Relaxed structures from a DFT study of an O vacancy holding one H in amorphous In-W-Zn oxide (In:W:Zn = 3:1:2)

They can include metastable forms and reference structures, such as a clean host or a free molecule. Learned potentials proposed many of the starting structures, and made any amorphous part.

A periodic cell (HIn30O94W10Zn20, charge -1), relaxed in HSE06:
155
Lattice="12.6643 0 0 0 12.6643 0 0 0 12.6643" pbc="T T T"
O 6.814 4.093 0.012
O 11.791 5.421 0.016
W 2.434 2.819 0.149
O 5.421 9.276 0.075
O 9.078 0.649 0.19
O 3.287 1.092 0.214
O 2.001 4.64 0.166
Zn 5.25 0.987 0.331
O 10.38 8.747 0.315
In 2.045 12.046 0.32
In 8.018 2.387 0.392
O 5.437 11.73 0.449
O 8.173 10.13 0.739
W 4.771 7.634 0.81
In 7.891 5.712 0.892
O 0.656 10.507 1.217
O 9.3 4.181 1.286
O 3.177 8.319 1.326
Zn 0.28 4.836 1.375
Zn 10.431 12.558 1.396
O 4.239 5.875 1.517
O 1.701 2.617 1.744
O 11.732 3.06 1.737
In 5.413 4.013 1.673
In 1.11 8.451 1.703
O 6.24 1.998 1.77
O 8.3 7.527 1.756
W 9.36 8.958 1.803
In 6.385 10.42 1.832
O 5.668 8.038 2.341
O 2.127 12.563 2.388
O 9.271 1.991 2.611
O 11.774 0.27 2.683
W 10.339 3.375 2.705
O 6.896 5.178 2.673
O 9.952 10.684 2.713
O 1.049 5.368 3.006
O 10.485 8.098 2.969
In 0.436 11.381 3.109
O 7.468 12.072 3.1
O 10.595 5.354 3.233
In 3.073 5.572 3.233
O 7.89 9.49 3.205
O 3.94 3.575 3.285
O 4.887 10.462 3.271
In 2.615 1.77 3.417
Zn 3.32 11.445 3.425
H 1.912 10.234 3.535
In 6.432 1.117 3.7
In 6.726 6.912 3.753
O 4.323 0.659 3.947
Zn 0.785 7.213 3.911
W 8.748 11.066 4.149
O 10.926 3.03 4.449
W 10.478 6.693 4.427
O 4.814 6.047 4.476
In 11.647 0.87 4.691
O 6.733 2.878 4.743
O 8.764 7.032 4.695
O 9.619 12.49 4.697
O 1.106 1.654 4.778
O 11.877 7.759 4.993
In 5.401 9.659 5.033
O 12.24 11.425 4.978
In 5.11 4.069 5.106
O 2.181 6.495 5.101
O 7.189 10.879 5.35
O 6.439 8.001 5.503
O 9.485 9.845 5.454
O 2.431 11.539 5.562
Zn 4.344 0.368 5.863
O 10.709 5.633 5.903
O 6.376 0.617 5.995
Zn 1.598 4.912 5.956
Zn 3.897 6.924 6.032
O 3.624 8.908 6.189
In 11.531 9.992 6.195
O 3.368 4.116 6.26
Zn 8.15 8.588 6.318
O 4.832 11.139 6.426
In 10.893 3.522 6.602
O 11.835 1.401 6.742
In 1.279 1.817 6.85
O 9.366 2.125 6.766
In 7.33 2.402 6.781
W 2.691 10.373 6.83
O 3.312 1.381 7.05
O 0.375 3.863 6.991
O 6.153 4.243 7.037
O 1.032 9.654 7.063
W 6.725 11.627 7.119
O 8.337 12.234 7.451
O 8.472 7.151 7.584
O 11.128 8.565 7.681
O 4.617 6.424 7.755
O 7.016 9.926 7.754
O 0.231 6.285 7.925
O 11.18 11.382 7.933
In 10.144 0.589 7.996
In 6.772 6.078 8.006
In 10.412 6.544 8.048
In 4.228 4.154 8.192
O 9.966 4.542 8.246
O 2.904 11.251 8.35
O 5.778 12.443 8.465
O 7.609 2.187 8.833
O 2.179 3.892 8.795
In 0.35 8.291 8.791
O 1.375 0.888 8.859
In 3.602 0.665 8.976
W 0.714 4.847 8.977
Zn 10.426 9.901 9.042
O 4.621 2.467 9.397
O 2.316 8.302 9.43
In 0.113 11.93 9.417
Zn 8.743 3.656 9.498
In 4.302 7.448 9.601
O 6.435 7.563 9.589
Zn 7.135 9.379 9.648
O 12.15 3.813 9.69
O 7.115 4.815 9.735
O 11.388 0.915 9.755
O 12.273 9.94 9.939
In 7.023 0.565 9.964
Zn 0.246 2.031 10.037
O 11.287 7.199 10
O 4.355 5.17 10.147
O 8.973 12.549 10.062
O 4.738 9.587 10.159
O 9.068 9.428 10.311
O 1.257 5.824 10.39
O 4.34 12.345 10.701
In 5.699 3.568 10.857
Zn 7.135 6.36 10.93
O 6.771 11.043 10.851
Zn 10.049 1.149 11.168
Zn 9.824 7.825 11.214
O 9.408 3.038 11.292
Zn 2.358 8.783 11.348
O 0.75 11.927 11.415
Zn 3.021 5.545 11.497
Zn 12.469 6.718 11.536
W 4.878 10.798 11.469
O 6.475 1.667 11.603
O 1.298 2.334 11.565
O 8.937 6.2 11.746
O 3.724 7.363 11.689
In 8.786 11.157 11.684
Zn 10.254 4.581 12.046
In 12.238 10.219 12.074
O 3.123 10.457 12.105
O 0.647 8.346 12.227
O 10.704 11.468 12.403
O 4.213 3.387 12.568
O 6.157 6.7 12.584

A periodic cell (HIn30O94W10Zn20, charge +1), relaxed in r2SCAN:
155
Lattice="12.6643 0 0 0 12.6643 0 0 0 12.6643" pbc="T T T"
O 9.013 0.703 0.121
O 5.309 9.311 0.058
W 2.408 2.836 0.153
O 10.4 8.684 0.228
Zn 5.275 0.99 0.32
In 8.015 2.489 0.421
In 2.116 12.104 0.409
O 5.38 11.735 0.505
O 3.322 1.125 0.63
W 4.757 7.602 0.745
O 8.105 10.023 0.711
In 7.898 5.745 0.871
O 9.27 4.166 1.09
Zn 0.219 4.935 1.215
O 4.246 5.833 1.346
Zn 10.319 0.112 1.374
In 1.135 8.13 1.509
O 3.185 8.177 1.638
O 0.409 10.067 1.611
O 6.243 2.029 1.728
In 5.393 4.033 1.66
W 9.358 9.027 1.66
O 1.61 2.731 1.762
O 11.742 3.43 1.753
O 8.447 7.486 1.84
In 6.21 10.328 1.88
O 5.764 8.038 2.225
O 1.191 6.231 2.251
O 9.178 2.172 2.64
O 1.937 12.356 2.553
O 11.54 0.451 2.739
W 10.293 3.581 2.748
O 6.85 5.239 2.688
O 10.756 8.016 2.801
O 9.949 10.514 2.76
O 7.32 11.921 2.971
In 3.059 5.874 3.118
In 0.046 11.461 3.077
O 3.911 3.752 3.225
O 7.823 9.395 3.219
In 2.725 1.857 3.292
O 9.984 5.298 3.343
O 4.711 10.271 3.362
Zn 3.414 11.575 3.515
In 6.531 1.086 3.611
In 6.928 7.045 3.703
H 12.138 6.027 3.847
O 4.35 0.675 3.88
W 8.584 10.921 4.159
W 10.684 6.957 4.28
O 11.062 3.088 4.404
O 4.737 6.27 4.399
O 9.303 12.498 4.548
O 6.8 2.886 4.586
O 8.916 7.115 4.727
In 11.072 0.944 4.794
O 1.511 2.331 4.868
In 5.322 4.275 4.912
O 12.097 11.612 5.012
O 2.041 6.041 5.093
In 5.295 9.479 5.144
O 11.836 8.122 5.165
O 7.071 10.805 5.33
O 2.35 11.321 5.324
Zn 1.924 4.103 5.539
O 9.451 9.903 5.5
O 6.537 7.93 5.577
Zn 0.31 6.514 5.737
Zn 4.408 0.457 5.829
O 6.39 0.631 5.944
O 11.034 5.804 5.94
Zn 3.705 6.663 6.067
O 3.715 4.122 6.223
Zn 8.292 8.492 6.259
O 3.54 8.773 6.286
In 11.511 10.113 6.272
O 9.516 2.016 6.356
O 4.743 11.14 6.379
In 10.979 3.623 6.504
In 7.48 2.454 6.558
O 11.878 1.436 6.717
W 2.64 10.332 6.774
In 1.246 1.621 6.86
O 6.389 4.34 6.882
O 3.277 1.3 7.047
O 0.467 3.92 6.994
O 0.958 9.673 7.045
W 6.656 11.603 7.113
O 8.303 12.163 7.405
O 8.513 7.263 7.705
O 11.084 8.683 7.748
O 0.409 6.433 7.763
O 4.599 6.404 7.751
O 6.868 9.931 7.796
In 6.781 6.19 7.899
In 10.45 6.579 7.954
O 11.125 11.507 8.01
In 9.991 0.705 8.071
O 9.991 4.54 8.126
In 4.435 4.153 8.155
O 2.843 11.3 8.246
O 5.738 12.467 8.476
O 8.064 2.087 8.573
O 2.351 3.885 8.759
W 0.869 4.842 8.758
In 0.304 8.37 8.834
O 1.363 0.876 8.949
In 3.617 0.656 8.983
Zn 10.371 10.009 9.072
O 4.9 2.417 9.296
Zn 8.757 3.771 9.409
O 2.308 8.459 9.37
O 12.301 3.92 9.639
O 7.079 4.807 9.629
In 4.248 7.502 9.56
O 6.375 7.606 9.569
In 0.037 11.999 9.598
Zn 7.164 9.372 9.652
In 6.983 0.805 9.831
O 11.361 1.027 9.813
O 11.3 7.198 9.898
Zn 0.25 2.136 10.044
O 12.209 10.007 10.056
O 8.894 12.607 10.054
O 4.37 5.207 10.168
O 1.358 5.944 10.169
O 4.611 9.651 10.159
O 9.045 9.487 10.348
Zn 7.123 6.361 10.842
O 4.246 12.44 10.793
In 5.671 3.648 10.898
O 6.713 11.014 10.892
Zn 9.958 1.285 11.118
Zn 9.83 7.809 11.092
O 9.34 3.124 11.182
Zn 12.543 6.661 11.32
Zn 2.338 8.943 11.254
Zn 2.952 5.601 11.4
O 1.448 2.102 11.526
W 4.87 10.846 11.467
O 6.484 1.722 11.585
O 8.888 6.247 11.668
O 3.634 7.439 11.715
In 8.728 11.256 11.687
O 0.613 11.922 11.708
Zn 10.213 4.635 11.966
O 0.653 8.322 12.137
In 12.166 10.169 12.238
O 3.059 10.489 12.185
O 4.167 3.344 12.519
O 11.711 5.57 12.545
O 6.182 6.769 12.521
O 1.877 4.6 12.623
O 6.748 4.174 12.662
O 10.577 11.367 12.654

A periodic cell (HIn30O94W10Zn20, charge +1), relaxed in HSE06:
155
Lattice="12.6643 0 0 0 12.6643 0 0 0 12.6643" pbc="T T T"
O 1.879 4.581 0.028
O 9.015 0.727 0.128
O 5.33 9.307 0.079
W 2.395 2.81 0.165
Zn 5.294 0.993 0.305
O 10.379 8.712 0.26
In 8.015 2.502 0.405
In 2.136 12.093 0.377
O 3.328 1.11 0.487
O 5.395 11.738 0.478
O 8.12 10.062 0.716
W 4.765 7.621 0.778
In 7.896 5.736 0.883
O 9.262 4.157 1.102
Zn 0.214 4.986 1.23
Zn 10.33 0.098 1.354
O 4.226 5.862 1.384
In 1.155 8.147 1.509
In 5.375 4.053 1.643
O 3.19 8.234 1.592
O 0.371 10.044 1.621
O 6.236 2.047 1.721
W 9.334 9.029 1.681
O 1.631 2.628 1.768
O 11.743 3.497 1.824
O 8.404 7.511 1.814
In 6.243 10.373 1.861
O 1.211 6.274 2.289
O 5.739 8.027 2.263
O 1.956 12.332 2.498
O 11.56 0.434 2.725
O 9.183 2.184 2.668
O 6.83 5.232 2.666
O 9.933 10.544 2.748
W 10.274 3.592 2.785
O 10.667 8.041 2.849
O 7.338 11.962 3.005
In 3.055 5.846 3.15
In 0.081 11.465 3.057
O 3.904 3.759 3.227
O 7.821 9.437 3.201
O 4.749 10.318 3.327
In 2.732 1.906 3.361
O 9.882 5.257 3.408
Zn 3.435 11.606 3.482
In 6.532 1.121 3.602
H 11.991 6.049 3.643
In 6.896 7.004 3.707
O 4.346 0.711 3.882
W 8.608 10.945 4.15
W 10.653 6.948 4.306
O 11.048 3.069 4.428
O 4.737 6.223 4.419
O 6.789 2.89 4.608
O 9.351 12.489 4.571
O 8.874 7.091 4.701
In 11.122 0.932 4.765
O 1.498 2.345 4.899
In 5.306 4.251 4.947
O 12.124 11.584 4.983
O 2.048 6.041 5.127
O 11.851 8.107 5.133
In 5.324 9.531 5.097
O 7.102 10.824 5.337
O 2.373 11.32 5.3
O 6.51 7.961 5.524
O 9.461 9.895 5.467
Zn 1.911 4.114 5.612
Zn 4.428 0.46 5.836
Zn 0.347 6.593 5.782
O 6.402 0.643 5.949
O 11.075 5.819 5.893
Zn 3.742 6.715 6.07
O 3.718 4.048 6.242
Zn 8.275 8.467 6.208
O 3.566 8.791 6.236
In 11.52 10.109 6.249
O 9.521 2.033 6.413
O 4.766 11.147 6.361
In 10.982 3.616 6.508
In 7.486 2.453 6.571
O 11.887 1.4 6.688
W 2.66 10.331 6.736
In 1.237 1.597 6.87
O 6.386 4.331 6.902
O 3.248 1.249 7.046
O 0.435 3.914 7.02
O 0.995 9.653 7.011
W 6.675 11.611 7.108
O 8.309 12.169 7.404
O 8.507 7.242 7.665
O 11.119 8.672 7.723
O 0.396 6.43 7.795
O 4.61 6.388 7.762
O 6.862 9.963 7.81
In 6.793 6.156 7.938
In 10.447 6.597 7.959
O 11.134 11.49 7.997
In 10.007 0.683 8.055
O 9.999 4.571 8.103
In 4.421 4.154 8.168
O 2.858 11.273 8.209
O 5.759 12.489 8.456
O 8.041 2.097 8.583
O 2.327 3.904 8.746
W 0.851 4.846 8.782
In 0.321 8.384 8.834
In 3.621 0.642 8.973
O 1.359 0.851 8.957
Zn 10.392 9.983 9.062
O 4.848 2.423 9.306
Zn 8.767 3.769 9.403
O 2.309 8.407 9.388
O 12.29 3.912 9.636
O 7.076 4.795 9.648
In 4.254 7.461 9.586
O 6.379 7.578 9.574
Zn 7.165 9.348 9.649
In 0.025 11.994 9.607
In 6.992 0.806 9.823
O 11.35 1.008 9.792
O 11.29 7.219 9.894
Zn 0.237 2.122 10.035
O 12.224 10.007 10.049
O 8.879 12.603 10.059
O 4.357 5.192 10.174
O 1.345 5.907 10.201
O 4.623 9.61 10.184
O 9.053 9.478 10.335
O 4.272 12.386 10.742
In 5.65 3.635 10.899
Zn 7.1 6.339 10.877
O 6.72 10.978 10.899
Zn 9.947 1.282 11.111
Zn 9.823 7.809 11.117
O 9.362 3.133 11.175
Zn 12.533 6.683 11.32
Zn 2.361 8.918 11.269
Zn 2.96 5.582 11.455
W 4.887 10.823 11.457
O 6.486 1.731 11.562
O 1.384 2.146 11.556
O 8.875 6.252 11.69
O 3.648 7.417 11.727
In 8.736 11.237 11.668
O 0.632 11.899 11.698
Zn 10.212 4.645 11.994
O 0.653 8.336 12.149
In 12.17 10.173 12.242
O 3.086 10.485 12.18
O 4.143 3.368 12.531
O 11.707 5.599 12.555
O 6.164 6.766 12.554
O 10.596 11.402 12.579
O 6.739 4.173 12.653

A periodic cell (HIn30O94W10Zn20, charge +1), relaxed in r2SCAN:
155
Lattice="12.6643 0 0 0 12.6643 0 0 0 12.6643" pbc="T T T"
O 6.883 4.081 0.035
W 2.516 2.743 0.069
O 2.08 4.578 0.057
O 8.976 0.553 0.154
Zn 5.271 0.947 0.295
O 10.403 8.674 0.294
O 3.316 1.001 0.385
In 7.953 2.314 0.408
O 5.41 11.698 0.42
In 2.04 11.991 0.484
W 4.74 7.64 0.676
O 8.122 10.056 0.741
In 7.842 5.781 0.832
Zn 0.35 4.635 1.117
O 3.197 8.426 1.223
O 9.565 4.745 1.431
O 4.203 5.933 1.419
Zn 10.285 12.576 1.441
O 0.65 10.461 1.492
O 1.622 2.535 1.606
O 11.712 3.11 1.623
In 5.396 4.045 1.641
O 6.187 1.982 1.734
W 9.371 8.984 1.742
O 8.357 7.51 1.814
In 1.132 8.283 1.84
In 6.244 10.322 1.806
O 5.715 8.101 2.187
O 9.129 2.303 2.337
W 10.356 3.575 2.6
O 1.986 12.569 2.622
O 6.845 5.225 2.658
O 9.859 10.721 2.711
O 11.463 0.499 2.806
O 1.169 4.956 2.836
O 10.538 8.236 3.009
O 7.262 11.95 2.975
In 0.136 11.62 3.143
O 3.948 3.741 3.21
In 3.044 5.853 3.181
O 7.809 9.423 3.231
H 0.5 5.457 3.322
O 11.138 5.522 3.316
O 4.692 10.337 3.265
In 2.659 1.973 3.355
Zn 3.444 11.67 3.481
In 6.46 1.095 3.641
In 6.835 7.049 3.65
O 4.314 0.761 3.934
W 8.566 10.981 4.112
O 10.796 3.167 4.385
O 4.782 6.226 4.395
W 10.629 6.849 4.402
O 8.868 6.858 4.548
O 6.825 2.874 4.63
O 9.19 12.587 4.587
In 10.991 0.965 4.842
O 1.441 2.502 4.888
In 5.296 4.217 4.933
In 5.281 9.528 5.035
O 12.044 11.62 5.035
O 11.849 8.119 5.137
O 2.056 6.266 5.173
O 2.263 11.222 5.201
O 6.997 10.856 5.306
O 6.532 7.988 5.486
O 9.377 9.912 5.477
Zn 1.783 4.319 5.565
Zn 4.373 0.444 5.857
O 6.359 0.632 5.968
O 10.911 5.842 5.969
Zn 0.743 7.372 5.973
Zn 3.82 6.684 6.073
O 3.635 4.218 6.197
O 3.616 8.751 6.236
In 11.437 10.086 6.24
Zn 8.111 8.672 6.413
O 4.632 11.121 6.357
O 9.478 2.022 6.458
In 10.93 3.638 6.548
O 11.862 1.511 6.687
In 7.443 2.434 6.652
W 2.642 10.292 6.666
In 1.231 1.763 6.854
O 6.335 4.282 6.931
O 1.044 9.325 6.854
O 3.253 1.342 7.027
O 0.386 3.993 7
W 6.657 11.615 7.076
O 8.288 12.159 7.424
O 8.514 7.216 7.583
O 6.911 9.898 7.722
O 4.659 6.404 7.768
O 0.359 6.513 7.789
O 11.085 8.704 7.782
In 6.829 6.107 7.945
In 10.443 6.609 8.028
O 11.141 11.529 7.986
In 9.974 0.705 8.145
In 4.366 4.145 8.145
O 2.596 11.297 8.125
O 9.939 4.559 8.182
O 5.697 12.435 8.418
O 8.023 2.031 8.686
O 2.279 3.932 8.714
W 0.818 4.923 8.774
O 1.34 0.959 8.898
In 0.306 8.403 8.934
In 3.563 0.708 8.97
Zn 10.371 10.067 9.092
O 4.84 2.417 9.27
O 2.312 8.467 9.433
Zn 8.805 3.683 9.522
In 4.29 7.544 9.521
O 6.438 7.595 9.54
O 12.236 3.99 9.621
Zn 7.119 9.413 9.641
In 0.077 12.044 9.563
O 7.162 4.775 9.68
O 11.369 1.068 9.83
In 7.011 0.579 9.881
Zn 0.219 2.208 10.005
O 11.33 7.213 9.978
O 4.712 9.672 10.029
O 12.207 10.055 10.04
O 4.416 5.12 10.135
O 9.002 12.549 10.062
O 1.351 5.952 10.212
O 9.036 9.464 10.331
O 4.286 12.419 10.682
Zn 7.155 6.372 10.834
O 6.755 11.121 10.79
In 5.734 3.588 10.856
Zn 9.841 7.849 11.142
Zn 10.021 1.187 11.221
O 1.561 2.268 11.336
Zn 2.992 5.533 11.343
O 9.382 3.071 11.381
Zn 2.337 8.809 11.376
W 4.841 10.828 11.404
O 6.487 1.661 11.545
Zn 12.576 6.733 11.468
O 3.707 7.362 11.593
O 0.679 11.975 11.614
O 8.943 6.229 11.669
In 8.739 11.186 11.713
Zn 10.245 4.678 11.987
O 3.092 10.492 12.074
In 12.24 10.21 12.215
O 0.649 8.363 12.27
O 4.298 3.282 12.54
O 11.903 5.345 12.476
O 6.163 6.679 12.475
O 5.425 9.271 12.558
O 10.649 11.389 12.566

A periodic cell (HIn30O94W10Zn20, charge +1), relaxed in HSE06:
155
Lattice="12.6643 0 0 0 12.6643 0 0 0 12.6643" pbc="T T T"
O 6.892 4.067 0.037
O 2.077 4.555 0.001
O 8.975 0.544 0.142
W 2.505 2.741 0.081
Zn 5.257 0.962 0.299
O 10.349 8.657 0.321
O 3.294 0.99 0.356
In 7.956 2.299 0.389
O 5.419 11.709 0.408
In 2.008 12.016 0.448
W 4.723 7.625 0.726
O 8.114 10.069 0.747
In 7.843 5.775 0.847
Zn 0.35 4.694 1.063
O 3.132 8.272 1.272
O 4.227 5.873 1.432
O 0.639 10.572 1.431
Zn 10.281 12.554 1.431
O 9.589 4.793 1.469
O 1.686 2.582 1.647
In 5.421 4.027 1.644
O 6.201 1.974 1.736
O 11.756 3.168 1.662
O 8.303 7.526 1.821
W 9.339 8.975 1.757
In 6.252 10.34 1.799
In 1.01 8.355 1.875
O 5.661 8.059 2.242
O 9.168 2.336 2.275
W 10.373 3.6 2.599
O 1.993 12.6 2.626
O 1.225 5.178 2.707
O 6.864 5.202 2.656
O 9.838 10.715 2.712
O 11.457 0.501 2.801
O 10.481 8.229 3.027
O 7.265 11.969 3
In 0.152 11.652 3.127
O 3.998 3.707 3.244
In 3.145 5.774 3.211
O 7.779 9.455 3.221
O 4.706 10.356 3.238
O 11.17 5.53 3.342
H 0.574 5.628 3.254
In 2.684 1.963 3.382
Zn 3.446 11.679 3.461
In 6.456 1.1 3.646
In 6.835 7.007 3.657
O 4.331 0.757 3.945
W 8.565 10.985 4.109
O 10.741 3.171 4.386
O 4.835 6.163 4.434
W 10.622 6.836 4.411
O 8.868 6.815 4.542
O 9.206 12.571 4.596
O 6.838 2.848 4.659
In 10.995 0.959 4.822
O 1.484 2.546 4.889
In 5.317 4.174 4.99
In 5.302 9.555 4.996
O 12.046 11.595 5.004
O 11.842 8.1 5.122
O 2.104 6.267 5.155
O 2.283 11.22 5.196
O 7.006 10.869 5.315
O 6.523 8.009 5.441
O 9.363 9.906 5.46
Zn 1.813 4.342 5.612
Zn 4.386 0.435 5.868
Zn 0.768 7.378 5.941
O 6.363 0.628 5.998
O 10.898 5.844 5.975
Zn 3.869 6.71 6.08
O 3.661 4.194 6.235
O 3.643 8.761 6.192
In 11.42 10.082 6.206
Zn 8.082 8.657 6.408
O 4.649 11.113 6.353
O 9.492 2.009 6.509
O 11.893 1.529 6.612
In 10.935 3.627 6.553
W 2.662 10.284 6.641
In 7.457 2.41 6.673
In 1.238 1.776 6.836
O 1.083 9.305 6.829
O 3.233 1.305 7.024
O 0.387 4 7.01
O 6.353 4.257 6.966
W 6.653 11.606 7.085
O 8.275 12.139 7.433
O 8.498 7.197 7.577
O 11.101 8.706 7.745
O 6.897 9.899 7.726
O 4.679 6.406 7.789
O 0.378 6.515 7.779
In 6.836 6.081 7.988
In 10.43 6.612 8.013
O 11.133 11.536 7.961
O 2.603 11.271 8.096
In 9.947 0.678 8.157
In 4.371 4.151 8.174
O 9.951 4.558 8.179
O 5.708 12.427 8.427
O 8.002 2.011 8.702
O 2.277 3.971 8.717
W 0.816 4.939 8.777
O 1.336 0.966 8.883
In 0.323 8.408 8.904
In 3.55 0.707 8.966
Zn 10.387 10.044 9.073
O 4.788 2.416 9.293
O 2.318 8.447 9.442
Zn 8.801 3.67 9.514
In 4.298 7.549 9.537
In 0.062 12.055 9.515
O 12.252 3.993 9.611
O 6.439 7.579 9.559
O 7.154 4.755 9.703
Zn 7.11 9.407 9.653
O 11.356 1.065 9.798
In 7.014 0.553 9.894
O 11.305 7.236 9.943
Zn 0.217 2.202 10.007
O 12.226 10.064 9.988
O 4.433 5.107 10.147
O 4.728 9.649 10.093
O 8.991 12.534 10.066
O 1.334 5.965 10.205
O 9.038 9.468 10.32
O 4.256 12.372 10.659
O 6.741 11.105 10.818
In 5.721 3.565 10.867
Zn 7.106 6.346 10.872
Zn 9.817 7.846 11.141
Zn 10.018 1.179 11.21
Zn 2.996 5.554 11.332
O 1.48 2.231 11.421
O 9.387 3.065 11.382
Zn 12.55 6.775 11.443
Zn 2.34 8.795 11.392
W 4.822 10.832 11.432
O 6.479 1.651 11.535
O 0.686 11.982 11.546
O 3.723 7.365 11.607
O 8.912 6.232 11.682
In 8.736 11.169 11.712
Zn 10.223 4.692 11.982
O 3.093 10.491 12.113
O 0.618 8.406 12.243
In 12.252 10.248 12.161
O 11.878 5.38 12.44
O 6.143 6.676 12.524
O 10.643 11.373 12.543
O 4.29 3.253 12.551
O 5.376 9.27 12.648

A periodic cell (HIn30O94W10Zn20, charge +1), relaxed in r2SCAN:
155
Lattice="12.6643 0 0 0 12.6643 0 0 0 12.6643" pbc="T T T"
O 6.913 4.068 0.045
O 5.245 9.267 0.032
O 9.009 0.541 0.145
W 2.512 2.82 0.115
Zn 5.268 0.955 0.323
O 10.366 8.621 0.289
In 8.008 2.314 0.404
In 2.002 12.14 0.353
O 3.316 1.057 0.527
O 5.391 11.702 0.458
W 4.72 7.528 0.698
O 8.062 9.996 0.723
In 7.855 5.782 0.842
Zn 0.343 4.759 1.151
O 9.558 4.659 1.312
O 4.394 5.724 1.337
O 0.453 10.877 1.4
Zn 10.293 12.528 1.451
O 3.142 7.857 1.603
O 1.73 2.791 1.733
O 11.796 3.188 1.681
In 5.505 3.955 1.698
W 9.331 8.999 1.703
O 6.252 1.939 1.752
H 0.793 10.004 1.756
In 6.169 10.266 1.844
O 8.393 7.48 1.867
In 0.96 7.925 1.982
O 5.752 8.048 2.162
O 9.166 2.296 2.325
O 1.195 5.862 2.412
W 10.372 3.596 2.59
O 2.029 12.617 2.65
O 6.932 5.208 2.72
O 9.813 10.709 2.688
O 11.384 0.572 2.841
O 10.544 8.26 3.011
O 7.192 11.869 2.958
In 3.132 5.814 3.071
O 7.779 9.393 3.248
O 4.013 3.718 3.257
O 10.923 5.518 3.272
O 4.616 10.235 3.303
In 0.188 11.87 3.276
In 2.768 1.939 3.357
Zn 3.455 11.646 3.503
In 6.533 1.047 3.67
In 6.832 7.05 3.677
O 4.386 0.708 3.939
W 8.538 10.94 4.118
W 10.602 6.915 4.339
O 10.768 3.192 4.388
O 4.77 6.236 4.391
O 9.034 12.62 4.522
O 6.843 2.856 4.631
O 8.881 6.953 4.699
In 10.836 0.992 4.88
O 1.498 2.469 4.86
In 5.343 4.241 4.953
O 2.059 6.155 5.132
O 11.902 8.1 5.114
In 5.237 9.504 5.1
O 11.95 11.686 5.074
O 6.992 10.819 5.326
O 2.271 11.328 5.281
Zn 1.89 4.241 5.529
O 6.511 7.972 5.527
O 9.39 9.917 5.471
Zn 4.384 0.455 5.867
O 11.08 5.852 5.924
Zn 0.437 6.781 5.872
O 6.371 0.627 6.003
Zn 3.743 6.675 6.064
O 3.696 4.181 6.231
In 11.482 10.056 6.218
O 3.518 8.792 6.288
O 9.487 1.986 6.436
Zn 8.122 8.658 6.419
O 4.669 11.14 6.376
In 10.986 3.64 6.521
In 7.455 2.431 6.639
O 11.879 1.566 6.659
W 2.596 10.351 6.737
In 1.246 1.751 6.846
O 6.371 4.296 6.932
O 3.273 1.363 7.041
O 0.467 4.001 7.005
O 0.937 9.623 7.007
W 6.633 11.596 7.095
O 8.272 12.139 7.431
O 8.505 7.215 7.62
O 11.05 8.678 7.739
O 6.899 9.881 7.743
O 4.626 6.425 7.753
O 0.363 6.478 7.817
In 6.795 6.139 7.937
In 10.443 6.594 7.997
O 11.104 11.53 7.966
O 9.973 4.542 8.136
In 9.939 0.696 8.154
In 4.4 4.13 8.17
O 2.729 11.341 8.207
O 5.694 12.41 8.469
O 8.043 2.039 8.663
O 2.323 3.891 8.793
W 0.849 4.867 8.793
O 1.34 0.959 8.896
In 0.3 8.388 8.873
In 3.574 0.683 8.976
Zn 10.339 10.036 9.046
O 4.883 2.396 9.301
O 2.304 8.484 9.428
Zn 8.814 3.701 9.49
In 4.263 7.581 9.508
In 0.046 12.024 9.465
O 12.279 3.934 9.646
O 6.4 7.605 9.553
O 7.162 4.774 9.666
Zn 7.095 9.419 9.663
O 11.352 1.054 9.807
In 6.986 0.633 9.873
O 11.305 7.209 9.944
O 12.178 10.03 9.971
Zn 0.24 2.147 10.08
O 4.459 5.153 10.136
O 4.662 9.672 10.11
O 8.946 12.55 10.065
O 1.356 5.975 10.181
O 9.017 9.469 10.324
Zn 7.157 6.37 10.817
O 4.202 12.417 10.76
In 5.748 3.599 10.892
O 6.698 11.073 10.854
Zn 9.821 7.835 11.1
Zn 10.017 1.179 11.199
O 9.381 3.058 11.334
Zn 3.003 5.579 11.278
Zn 12.558 6.743 11.426
Zn 2.292 8.849 11.367
O 1.472 2.129 11.52
W 4.793 10.839 11.473
O 0.634 11.954 11.508
O 6.494 1.653 11.574
O 8.928 6.229 11.656
O 3.678 7.409 11.652
In 8.698 11.19 11.708
Zn 10.243 4.668 11.953
In 12.197 10.187 12.114
O 0.618 8.371 12.249
O 3.025 10.492 12.177
O 11.904 5.333 12.414
O 4.304 3.252 12.533
O 6.195 6.703 12.477
O 2.054 4.592 12.569
O 10.593 11.301 12.586
